We ran mTASK on a Ru dopant on a Ta site (site 1 of 2) in triclinic BiTaO$_4$ in P$\bar{1}$ (1 in every 4 substituted) and found that its total spin moment m$_s$ of the cell is 3 Bohr magnetons.
When Pb_Ag in K2AgCuTe2 in P-6m2, hexagonal (substitution level 1/4) is calculated with Hartree-Fock (remark: doubtful: a missing or small moment may come from starting with too little spin, or none), the total spin moment m$_s$ of the cell is 0.000 Bohr magnetons and the maximum spin magnetic moment on a single atom is 0.000 Bohr magnetons.
We ran DFT-PBEsol on a Zr dopant on a Ni site in cubic Ni$_2$GeO$_4$ in Fd$\bar{3}$m (1 in every 8 substituted) and found that its total spin moment m$_s$ of the cell is 12.04 Bohr magnetons and its maximum spin magnetic moment on a single atom is 1.522 Bohr magnetons.
We ran DFT-HSE06 on a neutral missing O atom (site 1 of 3) in monoclinic KH$_3$Cu$_2$P$_2$O$_8$F$_2$ in C2/m (36-atom supercell) and found that its total spin moment m$_s$ of the cell is 2 Bohr magnetons and its maximum spin magnetic moment on a single atom is 0.801 Bohr magnetons.
We ran AM05 on a Mg dopant on a Li site in orthorhombic Cs$_2$LiPO$_4$ in Cmc2$_1$ (1 in every 4 substituted) and found that its total spin moment m$_s$ of the cell is 1 Bohr magnetons and its maximum spin magnetic moment on a single atom is 0.312 Bohr magnetons.
When Cu substituting for Zn in Sr3CoZnO6 in R-3c (1 in 4) is calculated with DFT-HSE06, the total spin moment m$_s$ of the cell is 5 Bohr magnetons and the maximum spin magnetic moment on a single atom is 1.099 Bohr magnetons.
We ran TASK on a neutral missing Rb atom in orthorhombic RbAsO$_2$ in Pbcm (32-atom supercell) and found that its total spin moment m$_s$ of the cell is 1 Bohr magnetons and its maximum spin magnetic moment on a single atom is 0.180 Bohr magnetons.
We ran DFT-r2SCAN on a Sb dopant on a Ge site in orthorhombic Ca$_2$GeO$_4$ in Fddd (1 in every 6 substituted) and found that its total spin moment m$_s$ of the cell is 1 Bohr magnetons and its maximum spin magnetic moment on a single atom is 0.144 Bohr magnetons.
We ran DFT (LDA) on a Bi dopant on a Te site in monoclinic Cd$_2$Zn$_2$Se$_3$Te in C2 (1 in every 4 substituted) (remark: doubtful) and found that its total spin moment m$_s$ of the cell is 0.211 Bohr magnetons and its maximum spin magnetic moment on a single atom is 0.105 Bohr magnetons.
We ran DFT-PBEsol on a neutral H interstitial in orthorhombic CaMnOS in Cmc2$_1$ (32-atom supercell) (remark: not the ground state) and found that its total spin moment m$_s$ of the cell is 39 Bohr magnetons and its maximum spin magnetic moment on a single atom is 3.881 Bohr magnetons.
We ran DFT-PBEsol on a Ca dopant on a Cu site (site 1 of 5) in triclinic Cu$_2$WO$_4$ in P$\bar{1}$ (1 in every 8 substituted) and found that its total spin moment m$_s$ of the cell is 1 Bohr magnetons.
We ran DFT-PBEsol on a Nb dopant on a Zn site in beta-NaFeO2-type ZnGeN$_2$ (1 in every 8 substituted) (remark: doubtful: the moment doesn't fit the electron count, so bands are partly filled on this k-mesh) and found that its total spin moment m$_s$ of the cell is 1.819 Bohr magnetons and its maximum spin magnetic moment on a single atom is 0.860 Bohr magnetons.
We ran DFT-HSE06 on a S dopant on an O site (4-fold site) in rhombohedral SrPuO$_4$ in R$\bar{3}$m (1 in every 16 substituted) and found that its total spin moment m$_s$ of the cell is 8 Bohr magnetons.
When a P dopant on an O site (site 1 of 4) in monoclinic La$_2$TaNbO$_8$ in P2 (6.25% P doping) is calculated with DFT-r2SCAN, the total spin moment m$_s$ of the cell is 1 Bohr magnetons and the maximum spin magnetic moment on a single atom is 0.341 Bohr magnetons.
We ran r²SCAN+rVV10 on a Co dopant on a Be site in bromellite (BeO) (1 in every 36 substituted) and found that its total spin moment m$_s$ of the cell is 3 Bohr magnetons and its maximum spin magnetic moment on a single atom is 2.415 Bohr magnetons.
We ran BLYP on a neutral O interstitial in trigonal RbFeGaF$_6$ in P312 (27-atom supercell) and found that its total spin moment m$_s$ of the cell is 14 Bohr magnetons and its maximum spin magnetic moment on a single atom is 3.969 Bohr magnetons.
We ran DFT-PBEsol on a Ni dopant on a Cu site in orthorhombic Cu$_2$SiS$_3$ in Cmc2$_1$ (1 in every 12 substituted) and found that its total spin moment m$_s$ of the cell is 1 Bohr magnetons and its maximum spin magnetic moment on a single atom is 0.564 Bohr magnetons.
We ran rVV10 on a neutral missing Se atom in trigonal CrSeBr in P3m1 (27-atom supercell) and found that its total spin moment m$_s$ of the cell is 29 Bohr magnetons and its maximum spin magnetic moment on a single atom is 3.338 Bohr magnetons.
We ran DFT-PBEsol on a neutral O vacancy in NaNbO3 in R3c (40-atom cell) (remark: doubtful: the moment doesn't fit the electron count, so bands are partly filled on this k-mesh) and found that its total spin moment m$_s$ of the cell is 1.111 Bohr magnetons and its maximum spin magnetic moment on a single atom is 0.105 Bohr magnetons.
We ran PBEsol+U on a Ge dopant on an O site (site 2 of 2) in ramsdellite TiO$_2$ (1 in every 16 substituted) and found that its total spin moment m$_s$ of the cell is 2 Bohr magnetons and its maximum spin magnetic moment on a single atom is 0.566 Bohr magnetons.
We ran DFT-PBEsol on O substituting for N in Ga3AlN3P in R3m (1 in 12) (remark: doubtful: the cell isn't fully relaxed) and found that its total spin moment m$_s$ of the cell is 0.029 Bohr magnetons and its maximum spin magnetic moment on a single atom is 0.003 Bohr magnetons.
We ran vdW-DF-cx on a substitutional nitrogen impurity at the oxygen site (NO) (4-fold site) in BaSrSe2O8 in R-3 (with 12.5% nitrogen) and found that its total spin moment m$_s$ of the cell is 1 Bohr magnetons and its maximum spin magnetic moment on a single atom is 0.543 Bohr magnetons.
When a Cd dopant on an In site in orthorhombic InGa$_2$AlAs$_4$ in Pmm2 (1 in every 4 substituted) is calculated with DFT-HSE06 (remark: doubtful), the total spin moment m$_s$ of the cell is 0.500 Bohr magnetons and the maximum spin magnetic moment on a single atom is 0.128 Bohr magnetons.
When a neutral missing P atom (site 3 of 6) in monoclinic Ga$_2$AlP$_3$ in Cm (36-atom supercell) is calculated with AM05 (remark: doubtful), the total spin moment m$_s$ of the cell is 0.005 Bohr magnetons and the maximum spin magnetic moment on a single atom is 0.000 Bohr magnetons.
We ran BEEF-vdW on a Ge dopant on an Al site in cubic AlVO$_4$ in F$\bar{4}$3m (1 in every 8 substituted) and found that its total spin moment m$_s$ of the cell is 1 Bohr magnetons and its maximum spin magnetic moment on a single atom is 0.216 Bohr magnetons.
When a P dopant on an O site (site 2 of 3) in orthorhombic MgO in Ibam (1 in every 24 substituted) is calculated with DFT (LDA), the total spin moment m$_s$ of the cell is 1 Bohr magnetons and the maximum spin magnetic moment on a single atom is 0.717 Bohr magnetons.
We ran MVS on Pt substituting for Ni in NiRhF6 in R-3 (1 in 4) and found that its total spin moment m$_s$ of the cell is 8 Bohr magnetons and its maximum spin magnetic moment on a single atom is 1.880 Bohr magnetons.
When a neutral missing O atom (next to 4 Mg and 2 Ni) in rhombohedral Mg$_5$Ni$_3$O$_8$ in R$\bar{3}$m (32-atom supercell) is calculated with DFT-PBEsol, the total spin moment m$_s$ of the cell is 10.09 Bohr magnetons and the maximum spin magnetic moment on a single atom is 1.525 Bohr magnetons.
When V substituting for Ge in alpha-GeTe in R3m (1 in 16) is calculated with DFT-PBEsol, the total spin moment m$_s$ of the cell is 3 Bohr magnetons and the maximum spin magnetic moment on a single atom is 2.530 Bohr magnetons.
We ran DFT-PBEsol on a neutral missing P atom in trigonal Al$_4$PAsSb$_2$ in P3m1 (32-atom supercell) (remark: doubtful) and found that its total spin moment m$_s$ of the cell is 0.333 Bohr magnetons and its maximum spin magnetic moment on a single atom is 0.017 Bohr magnetons.
We ran SOGGA on a neutral Cu vacancy in CuGaW2O8 in C2/c (48-atom cell) and found that its total spin moment m$_s$ of the cell is 1 Bohr magnetons and its maximum spin magnetic moment on a single atom is 0.279 Bohr magnetons.
We ran DFT-PBEsol on neutral Co on the Si site (site 4 of 4) in monoclinic Co$_3$NiSi$_8$ in C2/m (36-atom supercell) (remark: doubtful) and found that its total spin moment m$_s$ of the cell is 0.798 Bohr magnetons and its maximum spin magnetic moment on a single atom is 0.689 Bohr magnetons.